* clean Si(001)-2×1, band of the rock of PH2 bonded to Si (one mode per cell) at the reacting site after the step PH3(g) → PH2* + H* (at the two atoms of one dimer (bare Si and bare Ge)), 2.4 nm² cell: r2SCAN+rVV10 (remark: not checked against measurements; this method's intensities are noisy on Si and Ge, and weak ones by twofold or more; the product may have lower forms) infrared intensity (per cell, field normal to the surface) 1.8 km/mol
* the gas-phase dissociative ionization e⁻ + SeCl(OEt) → SeCl⁺ + OEt + 2 e⁻: PBE0-D3(BJ)//ωB97X-D3(BJ) (remark: not checked against measurements; a structure keeps a stray imaginary mode) thermochemical threshold energy at 0 K 11.47 eV
* monoclinic ZrO<sub>2</sub>, interstitial fluorine atom: r2SCAN Bader charge of the F atom (defect charge -1) -0.80 e
* the gas-phase silylation CrO2Cl2 + Si2H6 → CrO2(SiH3)Cl + SiH3Cl: r2SCAN-D4//ωB97X-D3(BJ) (remark: not checked against measurements; a species has a lower, rearranged form) reaction enthalpy at 298 K -14.9 kJ/mol
* amorphous TiO<sub>2</sub> film surface with an areal OH density of 4.1/nm², reaction O-H* + Ru(EtCp)(NC4H4) → O-Ru(NC4H4)* + EtCpH (Ru(EtCp)(NC4H4) = (ethylcyclopentadienyl)(pyrrolyl)ruthenium), in-plane cell area 1.46 nm², pressure of the gas 10 Pa: transition-state theory on r2SCAN+rVV10 (remark: this method missed its lab check on sticking probabilities; one patch of a glass that a learned potential made; the saddle may be that of another motion; with estimated vibrations) log10 of the prefactor of the reaction from the adsorbed state in s⁻¹ (250 °C) 13.2, log10 of the rate constant of the reaction from the adsorbed state in s⁻¹ (250 °C) -5.8
* amorphous In2O3, In atom (bonded to 6 O; 3.30 Å from the defect) at an O vacancy (charge +2; the missing O was bonded to 4 In; nearest metals In at 2.5 Å, In at 2.6 Å, In at 2.6 Å, In at 2.8 Å and In at 3.3 Å): r2SCAN (remark: not checked against measurements; a learned potential made the glass; without the cell's charged background, about 0.2 eV higher per unit of positive charge; with the core hole its sign may differ) initial-state In 1s binding-energy shift (relative to its element's mean in the defect-free film) -0.11 eV, initial-state In 1s binding-energy shift (relative to the same atom without the defect) 0.15 eV
* bare (110) face of W, one impact of a neutral 35 eV Ar atom, normal impact, in-plane distance from the aim point 0.87 Å for outermost-layer W and 0.84 Å for W at depth 2.1 Å, sample at 0 K, depths referenced to the topmost host atom, negative outward: r2SCAN molecular dynamics (remark: one trajectory, not a mean) gain in potential energy (at 128.1 fs) 10.08 eV, gain in potential energy (at 338.1 fs) 5.57 eV
* amorphous SiO<sub>2</sub> film surface with an areal OH density of 4.1/nm², tetraisopropoxohafnium adsorbed on a full inhibitor layer of bis(dimethylamino)dimethylsilane (bound by SiMe2(NMe2)2 + H* → SiC4H12N* + C2H7N; 2.1 per nm²), in-plane cell area 1.45 nm², pressure of the gas 10 Pa: transition-state theory on optB88-vdW//r2SCAN+rVV10 (remark: not checked against measurements; one patch of a glass that a learned potential made; the slab has a lower form; with estimated vibrations) log10 of the equilibrium fractional coverage by the intact molecule, ignoring reactions (250 °C) -6.0
* outward diffusion of C at the Ru/Si-terminated CsCl-type RuSi(110) surface, initial state: most stable subsurface site down to 2.15 Å, final state: most stable surface site, 1.4 C atoms nm⁻²: rev-vdW-DF2 (remark: not checked against measurements) overall barrier (without zero-point energy) 0.19 eV, zero-point correction to the barrier -0.04 eV, rate prefactor (300 °C) 9.6e+12 s⁻¹
* rhombohedral LaAlO<sub>3</sub>, interstitial hydrogen atom, charge +1, C1 symmetry, atom: the defect's H, with 1 O and 2 La as neighbours: r2SCAN on-site force constant (stiffest axis, with all other atoms held) 37.7 eV/Å², on-site force constant (middle axis, with all other atoms held) 4.83 eV/Å², on-site force constant (softest axis, with all other atoms held) 3.47 eV/Å², harmonic zero-point energy with H less that with D 94 meV
* *CHOH → *COH + *H on the Al/Ir-terminated IrAl(110) facet: harmonic transition-state theory on RPBE//rev-vdW-DF2 log10 of the forward rate constant in s⁻¹ (200 °C) 2.9, log10 of the forward rate constant in s⁻¹ (300 °C) 4.7, log10 of the forward rate constant in s⁻¹ (400 °C) 5.9, log10 of the backward rate constant in s⁻¹ (300 °C, per site at unit coverages) 1.3
* lutetium ruthenium germanide (LuRuGe) in Pnma, #62, DFT-r2SCAN optimised structure, b<sub>0</sub> < a<sub>0</sub> < c<sub>0</sub>: LAK + Boltzmann transport with a constant mean free path (remark: the same calculation in r2SCAN missed its lab check; so anisotropic that a polycrystal's value can lie far from the mean) ordinary weak-field Hall coefficient at 295 K (negative if electron-like) (field along a) 3.67 ×10⁻¹⁰ m³/C, ordinary weak-field Hall coefficient at 295 K (negative if electron-like) (field along b) 6.12 ×10⁻¹⁰ m³/C, ordinary weak-field Hall coefficient at 295 K (negative if electron-like) (field along c) 4.91 ×10⁻¹⁰ m³/C, ordinary weak-field Hall coefficient at 295 K (negative if electron-like) (averaged over directions) 4.90 ×10⁻¹⁰ m³/C
* YAG (Y3Al5O12) in Ia-3d, Sb on Y's site, with the pure elements as reservoirs: HSE06 (remark: a hybrid suits this metal reservoir poorly; not checked against measurements) formation energy with Fermi level in mid gap 7.82 eV, most stable charge with Fermi level in mid gap 0.00 e, formation energy with Fermi level at valence band top (charge +2) 3.19 eV, formation energy with Fermi level at valence band top (charge 0) 7.82 eV
* Si<sub>2</sub>ON<sub>2</sub> in Cmc2<sub>1</sub>, #36, substitutional lanthanum impurity at the silicon site: G₀W₀@r2SCAN + r2SCAN relaxation energies (remark: the carriers may be the host's own; less sure for a partly filled d or f shell; a charge may not be stable; the host's gap may be too narrow; not converged with the cell's size; not checked against measurements) transition level above valence band (-1/-2) 7.01 eV
* Cu_Si at the (211) twin boundary in C11b WSi<sub>2</sub>, 0.85 nm² per solute atom: RPBE (remark: not checked against measurements) Rice-Wang change in the work of separation per solute atom (negative if embrittling) (solute at its most stable site on either fracture surface) 0.45 eV
* neutral Si atom interacting with a neutral Nb atom in vacuum, most stable electronic state found, E = 0 for the dissociated atoms: scalar-relativistic LDA (remark: not checked against measurements) interaction energy (0.2 Å apart) 10537.7 eV, interaction energy (0.25 Å apart) 6458.3 eV, interaction energy (0.3 Å apart) 4208.9 eV, interaction energy (0.35 Å apart) 2901.0 eV, interaction energy (0.4 Å apart) 2088.9 eV, interaction energy (0.45 Å apart) 1525.7 eV
* diffusion of O through the fcc Cu lattice: r2SCAN (remark: this method missed its lab check) energy of the substitutional O above the most stable state of O there 0.28 eV, energy of the interstitial O above the most stable state of O there 0.00 eV
* Cr diffusion along the Σ5 (310)[001] symmetric tilt grain boundary in fcc Au: r2SCAN (remark: this method missed its lab check; may depend on the cell's width) activation energy including any defect formation (along [001]) 0.85 eV
* intermetallic RhAl in Pm-3m, #221, unsupported Ø 0.96 nm nanowire with [111] axial orientation, made, 28 atoms per unit cell, composition Al<sub>14</sub>Rh<sub>14</sub>, T = 300 K, transport along the wire axis: PBEsol on rescaled r2SCAN geometries (remark: not checked against measurements) ballistic conductance (Fermi level shifted by -0.2 eV) 1.98 G₀, ballistic conductance (Fermi level shifted by -0.1 eV) 3.39 G₀, ballistic conductance (Fermi level shifted by +0.1 eV) 2.93 G₀, ballistic conductance (Fermi level shifted by +0.2 eV) 3.21 G₀
* a 5-layer stack of WSe2 in AbA BcB CbC AcA CaC stacking, sites lettered from the bottom, anions in capitals: HSE06-D3(BJ) on r2SCAN+rVV10 geometries (remark: not checked against measurements) electrostatic potential step (vacuum above minus below) 0.6 mV, out-of-plane 2D polarization (positive upward) 0.005 pC/m
* the reaction Rh(C2H5)Cl2* → Rh(C2H4)Cl2* + H* on Rh(111): r2SCAN+rVV10//rev-vdW-DF2 (remark: the same calculation in rev-vdW-DF2 missed its lab check; the slab's lower magnetic state isn't used) activation barrier from the adsorbed reactant 0.61 eV
* an isolated pair of neutral K and Ag atoms, lowest electronic state found, relative to the separate atoms: scalar-relativistic PBE0 (remark: not checked against measurements) interaction energy (2 Å apart) 1.543 eV, interaction energy (2.2 Å apart) 0.062 eV, interaction energy (2.4 Å apart) -0.734 eV
* SiO<sub>2</sub> on (1-100) 4H-SiC, Si atom (bonded to 4 O at 1.61 to 1.62 Å; 4.6 Å into the amorphous SiO2 from the interface) in a stack: HSE06 (remark: one small model of the interface) intrinsic-atomic-orbital (IAO) charge of Si (ground state) 1.84 e
* the reaction CH3NCH2CH2N* → CH2NCH2CH2N* + H* on Al/Ni-terminated NiAl(110): RPBE//rev-vdW-DF2 activation barrier from the adsorbed reactant 1.12 eV